DFT results

Q: What does r²SCAN give for SrCr2O5 (P2_1/m) (in the SrV2O5 lattice)?
A: The magnetic moment is 0.05 Bohr magnetons per atom.

Q: What does HSE06 give for RbCrSe2 (R-3m)?
A: The magnetic moment is 0.75 Bohr magnetons per atom.

Task: estimate the MVS result for ordered MnCo2Si0.5Ge0.5 (P4/mmm) ((001)-plane biaxial strain: +2%).
Answer: magnetic moment 1.31 Bohr magnetons per atom

Q: What does HSE06 give for Nb3Co8Zn (P3m1)?
A: The magnetic moment is 1.34 Bohr magnetons per atom.